TiMo3Co3NiSi4 (Pm)
functional: r2SCAN meta-GGA
shear modulus: 154 GPa
Young's modulus: 386 GPa

wurtzite AlAs (P6<sub>3</sub>mc, hexagonal)
functional: r²SCAN+rVV10
shear modulus: 43 GPa
Young's modulus: 109 GPa
expt.: AlAs (F-43m): shear modulus 44 GPa, Young's modulus 116 GPa

AgAlSeTe (I2<sub>1</sub>2<sub>1</sub>2<sub>1</sub>, orthorhombic)
functional: r²SCAN+rVV10
shear modulus: 16 GPa
Young's modulus: 44 GPa

Pd3Zn23 (P-6)
functional: r2SCAN meta-GGA
shear modulus: 45 GPa
Young's modulus: 119 GPa

CoRu<sub>3</sub> (P-6m2, hexagonal)
functional: r2SCAN meta-GGA
shear modulus: 161 GPa
Young's modulus: 408 GPa

NaAcTe2 (R-3m)
functional: r²SCAN+rVV10
shear modulus: 17 GPa
Young's modulus: 42 GPa

AlC<sub>2</sub>NSi<sub>2</sub> (Pmn2<sub>1</sub>, orthorhombic)
functional: r2SCAN meta-GGA
shear modulus: 172 GPa
Young's modulus: 410 GPa

OsSSi (Pmn2<sub>1</sub>, orthorhombic)
functional: r²SCAN+rVV10
shear modulus: 138 GPa
Young's modulus: 334 GPa

Bi<sub>2</sub>La<sub>2</sub>NiO<sub>24</sub>Sr<sub>4</sub>Ta<sub>4</sub>Zn<sub>3</sub> (P-1, triclinic)
functional: r2SCAN meta-GGA
shear modulus: 60 GPa
Young's modulus: 156 GPa

Os<sub>3</sub>Th<sub>4</sub> (I-43d, cubic)
functional: r2SCAN meta-GGA
shear modulus: 22 GPa
Young's modulus: 61 GPa

BaKNbO<sub>6</sub>Zr (F-43m, cubic)
functional: r2SCAN meta-GGA
shear modulus: 105 GPa
Young's modulus: 262 GPa

CdI2-type HfTe<sub>2</sub>
functional: r²SCAN+rVV10
shear modulus: 21 GPa
Young's modulus: 50 GPa

N<sub>20</sub>TaTi<sub>8</sub>W<sub>11</sub> (Pm, monoclinic)
functional: r2SCAN meta-GGA
shear modulus: 260 GPa
Young's modulus: 629 GPa

Cs6Cu12ScTi2Mo2ReTe8Se12S4 (#6)
functional: r2SCAN meta-GGA
shear modulus: 7 GPa
Young's modulus: 20 GPa

Al<sub>3</sub>Si<sub>6</sub>Y<sub>5</sub>Zr (Imm2, orthorhombic)
functional: r2SCAN meta-GGA
shear modulus: 71 GPa
Young's modulus: 172 GPa

half-Heusler MgNiSb (F-43m)
functional: r²SCAN+rVV10
shear modulus: 50 GPa
Young's modulus: 129 GPa

CsN<sub>36</sub>Nb<sub>5</sub>Si<sub>18</sub>W<sub>4</sub> (P-6, hexagonal)
functional: r2SCAN meta-GGA
shear modulus: 43 GPa
Young's modulus: 107 GPa

CoGa<sub>5</sub>O<sub>9</sub> (P-3, trigonal)
functional: r2SCAN meta-GGA
shear modulus: 110 GPa
Young's modulus: 285 GPa

B<sub>2</sub>NbO<sub>6</sub>Rb (Pna2<sub>1</sub>, orthorhombic)
functional: r2SCAN meta-GGA
shear modulus: 25 GPa
Young's modulus: 61 GPa

Ge<sub>3</sub>MoNb<sub>4</sub> (I4/mcm, tetragonal)
functional: r2SCAN meta-GGA
shear modulus: 106 GPa
Young's modulus: 270 GPa

Y2CrO6 (P42/nnm)
functional: r2SCAN meta-GGA
shear modulus: 25 GPa
Young's modulus: 70 GPa

O<sub>7</sub>PuV<sub>2</sub> (Pa-3, cubic)
functional: r2SCAN meta-GGA
shear modulus: 21 GPa
Young's modulus: 58 GPa

BaCa3Mg8N8 (P-3m1)
functional: r2SCAN meta-GGA
shear modulus: 72 GPa
Young's modulus: 177 GPa

Mo7Si15BAsO48 (P1)
functional: r²SCAN+U
shear modulus: 62 GPa
Young's modulus: 158 GPa

full-Heusler Co<sub>2</sub>GaHf
functional: r2SCAN meta-GGA
shear modulus: 96 GPa
Young's modulus: 241 GPa

O<sub>5</sub>SrTiZr (C2/c, monoclinic)
functional: r2SCAN meta-GGA
shear modulus: 38 GPa
Young's modulus: 101 GPa

CaO<sub>5</sub>Te<sub>2</sub> (P2<sub>1</sub>/c, monoclinic)
functional: r2SCAN meta-GGA
shear modulus: 19 GPa
Young's modulus: 47 GPa

Cd<sub>2</sub>In<sub>2</sub>Se<sub>5</sub> (P2<sub>1</sub>, monoclinic)
functional: r²SCAN+rVV10
shear modulus: 15 GPa
Young's modulus: 40 GPa

ordered MoTe<sub>1.5</sub>S<sub>0.5</sub> (P6<sub>3</sub>/mmc, hexagonal)
functional: r²SCAN+rVV10
shear modulus: 28 GPa
Young's modulus: 69 GPa

MgIn10Se16 (P-4m2)
functional: r²SCAN+rVV10
shear modulus: 17 GPa
Young's modulus: 47 GPa

Hf<sub>2</sub>MnN<sub>5</sub>Sc<sub>2</sub> (C2/m, monoclinic)
functional: r2SCAN meta-GGA
shear modulus: 158 GPa
Young's modulus: 381 GPa

Pt<sub>6</sub>SnTi (P4/mmm, tetragonal)
functional: r2SCAN meta-GGA
shear modulus: 81 GPa
Young's modulus: 218 GPa